Simulation summary

Formula	System	Theory	Remark	Harmonic wavenumber (intensity-weighted mean) [cm-1]
α-cristobalite SiO2(101) with 4.9 single silanols per nm²	band of the bend of CH bonded to two C and Hf (the 5th highest in wavenumber of 5 such; 3 modes per cell) at the reacting site after the step O-Hf(C5H5)(NMe2)(OH)* + H2O → O-Hf(C5H5)(OH)2* + HNMe2 (earlier: HfCp(NMe2)3 binds at O-H and loses NMe2 as HNMe2, then H2O replaces the grafted group's NMe2 with OH, releasing HNMe2), 1.6 nm² cell	DFT-PBEsol	such values missed their lab check in r2SCAN+rVV10; the product may have lower forms	790